Calculated properties

monoclinic SbNTe [No. 14] / HSE06+D3(BJ) (remark: without LO-TO splitting) / top optical phonon 2458 cm⁻¹
LiCd2GaS4 [I-42m], -3% biaxial strain in the (001) plane / HSE03 / volume 22 Å³ per atom
orthorhombic Ga₂TaAsO₈ [No. 65], -1.2% biaxial strain in the (010) plane / r2SCAN / longest distance from As to its first shell of neighbours 1.852 Å / strain normal to the (010) plane 0.812 %
triclinic AgCuGa₂SeSTe₂ [No. 1] / BEEF-vdW (remark: doubtful: the gap is so narrow that the bands may be inverted) / hole mass (harmonic mean over directions) 0.127 m_e